Computed values

At the HSE06 hybrid DFT level, substitutional Au on the Pd site (AuPd) in Pd2Cu3 (C2/m) (site fraction 1/12) shows a density of states within about 0.4 eV of the Fermi level of 0.233 states/eV per atom.
According to r2SCAN meta-GGA, AgCu3Al3 (R3m) has a lattice constant a of 2.761 Å and a lattice constant c of 45.19 Å.
At the DFT (PBEsol) level, BaFeSi3 (I4mm) shows a density of states within about 0.4 eV of the Fermi level of 0.795 states/eV per atom.
At the PET-OMat-S (machine-learned potential) level, Ca2Fe3RuSi2P2 (C2) shows a bulk modulus of 104 GPa.
At the DFT (PBEsol) level, La4Zr3TiSi4 (I-42m) shows a formation energy of -0.61 eV per atom.
According to HSE06 hybrid DFT, a neutral vacancy on the In sublattice (VIn) (next to 3 Ag, 3 Au, 3 In and 2 Ni) in NiAuAgIn2 (P3m1) (vs. pure elements, 30 atoms/cell) (remark: doubtful: it includes the strain energy of another functional's geometry) has a formation energy of 1.16 eV.
According to HSE06 hybrid DFT, a (100) thin film of SrZnAsF (t ≈ 8 Å, outermost As atoms replaced with Bi) has a calculated smallest direct gap of 0.734 eV.
According to r2SCAN+D3(BJ)+SOC, the (100) surface of BaZn2AlSn (I4mm) (11.5 Å film) has a surface energy of 0.93 J/m².
At the DFT-LDA level, Ru substituting for Ge in half-Heusler TiPtGe (F-43m) (1 in 8) shows a calculated gap between filled and empty levels of 0.131 eV.
According to r2SCAN meta-GGA, InAlSeS (Cm) has a mean distance from S to its 2 nearest neighbours of 2.247 Å and a mean distance from Se to its 2 nearest neighbours of 2.382 Å.
According to HSE12s, the (100) surface of Co3Ni (Pmmn) (4.0 Å film) has a work function of 4.28 eV.
According to PET-OMAD-S (machine-learned potential), a neutral vacancy on the Pd sublattice (VPd) (next to 4 La and 8 Pd) in LaPd6Te2 (Cm) (vs. pure elements, 36 atoms/cell) has a formation energy of 0.48 eV.
According to DFT-LDA, Y6C2NTe3 (C2/m) (remark: doubtful: it includes the strain energy of another functional's geometry) has a formation energy of -1.25 eV per atom.
According to HSE06 hybrid DFT, a neutral V vacancy (site 2 of 2) in V2CrGaO6 (R3) (40-atom cell) has a calculated widest gap near the Fermi level of 2.188 eV, a calculated gap between filled and empty levels of 2.188 eV, a net spin moment of the cell of 1 μB and a largest spin moment on one atom of 2.560 μB.
At the r2SCAN+D3(BJ) level, a two-dimensional crystal of HgSe (Pnma) (1 layer thick) (remark: doubtful: it relaxed to a cell whose proportions differ from the given one's by over 8%) shows a cleavage energy of 0.47 J/m².
According to HSE06 hybrid DFT, substitutional Si on the Ge site (SiGe) in CuGeAsS (R3m) (site fraction 1/13) (remark: doubtful: it includes the strain energy of another functional's geometry) has a substitution energy of -0.37 eV.
At the optPBE-vdW level, substitutional vanadium on the Hf site in Hf4GeSi (P4/mcc) (site fraction 1/16) shows a density of states within about 0.4 eV of the Fermi level of 0.472 states/eV per atom.
According to r2SCAN+rVV10, CoNi2Zn (R-3m) has a density of states within about 0.2 eV of the Fermi level of 0.980 states/eV per atom, a mean Fermi velocity of 3.314 10⁵ m/s, a spin polarisation near the Fermi level of -66.24 % and a largest spin moment on one atom of 1.990 μB.
At the DFT (PBEsol) level, Sc substituting for Au in Au (Im-3m) (1 in 32) (remark: doubtful) shows a substitution energy of -2.47 eV.
At the DFT-LDA level, the (0 1 0) facet of YRhGa (Pnma) (film 8.5 angstroms in thickness) (remark: doubtful: it includes the strain energy of another functional's geometry) shows a surface energy of 1.71 J/m².
According to HISS, the (1 1 0) facet of monoclinic ZnMoO4 (film 7.2 angstroms in thickness) has a calculated smallest direct gap of 4.935 eV. In experiments on bulk ZnMoO4 (wolframite, P2/c), the band gap is 3.22 eV.
At the HSE06 hybrid DFT level, ZrTiCoPd (P4mm) (remark: doubtful: it includes the strain energy of another functional's geometry) shows a formation energy of -0.36 eV per atom.
According to r2SCAN meta-GGA, Ga2Al2AsSb3 (Cm) has a lattice constant a of 7.413 Å, a lattice constant b of 4.280 Å and a lattice constant c of 28.00 Å.
At the r2SCAN meta-GGA level, a (101) thin film of V5W4Ru (approx. thickness: 9 Å, orientation: {510} (parent cubic basis), substitution: Ta for outermost V) shows a work function of 3.85 eV.
According to r2SCAN meta-GGA, substitutional Tl on the Ga site (TlGa) in chalcopyrite CuGaSe2 (6.25% Tl-doped) has a lattice constant a of 5.624 Å, a lattice constant c of 11.15 Å, a mean distance from the doped site to its 4 nearest neighbours of 2.663 Å and a change in volume per atom of 1.055 %.
According to PET-MAD-S 1.6 (machine-learned potential), the (1 0 0) facet of PtTe5 (Cmmm) (film 4.1 angstroms in thickness) has a surface energy of 0.36 J/m².
At the HISS level, the (0 0 1) facet of rock-salt ThN (Fm-3m) (film 7.7 angstroms in thickness) (remark: doubtful: it includes the strain energy of another functional's geometry) shows a surface energy of 1.34 J/m².
According to MACE-MPA-0 (machine-learned potential), Sc2AgGa2 (P4/mbm) (remark: without LO-TO splitting) has a highest zone-center phonon frequency of 231 cm⁻¹.
At the HSE06 hybrid DFT level, the (100) surface of CaRu2C2 (I4/mmm) (5.7 Å film) shows a calculated band gap of 0.00 eV.
At the r2SCAN meta-GGA level, NbVC (C2/m) shows a lattice constant a of 10.78 Å, a lattice constant b of 3.018 Å, a lattice constant c of 5.225 Å, a density of 6.839 g/cm³, a mean distance to the nearest neighbour of 2.101 Å and a β of the conventional cell of 117.0 °.
According to DFT-LDA, substitutional Al on the Si site (AlSi) in MoIrSi (Pnma) (site fraction 1/8) (remark: doubtful: it includes the strain energy of another functional's geometry) has a substitution energy of 0.99 eV.
At the HISS level, Y substituting for La in BaLa2O4 (Fd-3m) (1 in 8) shows a calculated widest gap near the Fermi level of 5.481 eV and a calculated gap between filled and empty levels of 5.481 eV.